Calculated properties

r²SCAN+rVV10 gives Mn3TlS6 [P-3m1] a reflectance (450 nm) of 40 %, a reflectance (550 nm) of 40 %, a reflectance (633 nm) of 42 % and a reflectance (650 nm) of 42 %.
r2SCAN gives Cd4MgCa [C2/m] a reflectance (450 nm) of 75 %, a reflectance (550 nm) of 74 %, a reflectance (633 nm) of 73 % and a reflectance (650 nm) of 73 %.
r2SCAN predicts that D022 TaAl3 [I4/mmm] has a reflectance (450 nm) of 56 %, a reflectance (550 nm) of 52 %, a reflectance (633 nm) of 54 % and a reflectance (650 nm) of 55 %.
r2SCAN predicts that Ag5Y2 [Ibam] has a reflectance (450 nm) of 52 %, a reflectance (550 nm) of 54 %, a reflectance (633 nm) of 60 % and a reflectance (650 nm) of 61 %.
r2SCAN predicts that SnAl3Mg2 [R-3m] has a reflectance (450 nm) of 82 %, a reflectance (550 nm) of 79 %, a reflectance (633 nm) of 78 % and a reflectance (650 nm) of 78 %.
r2SCAN gives Hf2Ta2Ir [I4/mmm] a reflectance (450 nm) of 52 %, a reflectance (550 nm) of 52 %, a reflectance (633 nm) of 55 % and a reflectance (650 nm) of 54 %.
r2SCAN gives Y2NiPt3Ga2 [P3m1] a reflectance (450 nm) of 46 %, a reflectance (550 nm) of 55 %, a reflectance (633 nm) of 58 % and a reflectance (650 nm) of 59 %.
r2SCAN gives TiZr2C2 [C2/m] a reflectance (450 nm) of 42 %, a reflectance (550 nm) of 40 %, a reflectance (633 nm) of 39 % and a reflectance (650 nm) of 40 %.
r2SCAN gives TiInS2 [R-3m] a reflectance (450 nm) of 45 %, a reflectance (550 nm) of 54 %, a reflectance (633 nm) of 55 % and a reflectance (650 nm) of 55 %.
r2SCAN gives Ni10DySi2 [P4/nmm] a reflectance (450 nm) of 59 %, a reflectance (550 nm) of 60 %, a reflectance (633 nm) of 61 % and a reflectance (650 nm) of 61 %.
r2SCAN gives Ag6CuMg5 [Immm] a reflectance (450 nm) of 76 %, a reflectance (550 nm) of 63 %, a reflectance (633 nm) of 73 % and a reflectance (650 nm) of 76 %.
r2SCAN gives Ti4CAs2N [P-3m1] a reflectance (450 nm) of 47 %, a reflectance (550 nm) of 50 %, a reflectance (633 nm) of 51 % and a reflectance (650 nm) of 51 %.
r2SCAN predicts that TiTaNi6 [P-6m2] has a reflectance (450 nm) of 64 %, a reflectance (550 nm) of 64 %, a reflectance (633 nm) of 61 % and a reflectance (650 nm) of 60 %.
r²SCAN+rVV10 predicts that Bi3InBa [Pmn2_1] has a reflectance (450 nm) of 52 %, a reflectance (550 nm) of 50 %, a reflectance (633 nm) of 52 % and a reflectance (650 nm) of 53 %.
r2SCAN gives Sn2AgLa [Cmcm] a reflectance (450 nm) of 52 %, a reflectance (550 nm) of 55 %, a reflectance (633 nm) of 57 % and a reflectance (650 nm) of 57 %.
r2SCAN predicts that NbTiHf2O [P4/mmm] has a reflectance (450 nm) of 50 %, a reflectance (550 nm) of 55 %, a reflectance (633 nm) of 59 % and a reflectance (650 nm) of 60 %.
r2SCAN predicts that Zr2AuZn2 [C2/m] has a reflectance (450 nm) of 50 %, a reflectance (550 nm) of 53 %, a reflectance (633 nm) of 57 % and a reflectance (650 nm) of 57 %.
r²SCAN+rVV10 gives Bi2Mg [Cmcm] a reflectance (450 nm) of 67 %, a reflectance (550 nm) of 74 %, a reflectance (633 nm) of 76 % and a reflectance (650 nm) of 76 %.
r2SCAN predicts that Ag4Mg2ScY [R-3m] has a reflectance (450 nm) of 44 %, a reflectance (550 nm) of 49 %, a reflectance (633 nm) of 57 % and a reflectance (650 nm) of 61 %.
r2SCAN predicts that ScNi5Zn7 [Imm2] has a reflectance (450 nm) of 55 %, a reflectance (550 nm) of 57 %, a reflectance (633 nm) of 62 % and a reflectance (650 nm) of 62 %.
r²SCAN+rVV10 gives Cd2BaSbAs [P3m1] a reflectance (450 nm) of 41 %, a reflectance (550 nm) of 44 %, a reflectance (633 nm) of 42 % and a reflectance (650 nm) of 41 %.
r2SCAN predicts that BiHf [Cmcm] has a reflectance (450 nm) of 47 %, a reflectance (550 nm) of 50 %, a reflectance (633 nm) of 52 % and a reflectance (650 nm) of 52 %.
r2SCAN predicts that Ga9Ir2Sr [P6/mmm] has a reflectance (450 nm) of 58 %, a reflectance (550 nm) of 59 %, a reflectance (633 nm) of 60 % and a reflectance (650 nm) of 60 %.
r2SCAN predicts that Ga2PdBaGe [I4mm] has a reflectance (450 nm) of 54 %, a reflectance (550 nm) of 54 %, a reflectance (633 nm) of 55 % and a reflectance (650 nm) of 55 %.